First-principles data

amorphous GaZnO_x (Ga/Zn = 1/5), Zn atom (neighbours O at 1.93, 1.96 and 1.98 Å; H at 1.76 Å; nearest metal Ga at 2.97 Å; 1.76 Å from the defect) at an O vacancy holding one H (charge 0; as H on metal; the missing O was bonded to 2 Ga and 1 Zn; nearest metals Ga at 1.8 Å, Ga at 1.8 Å, Zn at 1.9 Å, Zn at 3.3 Å and Zn at 3.4 Å) by LAK on r2SCAN geometries (remark: not checked against measurements; a learned potential made the glass; it may ionize in a larger cell; the isotropic part lacks core polarization; this form is never the stable one in HSE06) => A<sub>iso</sub>(⁶⁷Zn) -10.2 MHz, ⁶⁷Zn hyperfine tensor eigenvalue closest to zero -7.4 MHz, ⁶⁷Zn HFC tensor principal value of intermediate magnitude -10.5 MHz, largest-magnitude principal value of the ⁶⁷Zn hyperfine tensor -12.8 MHz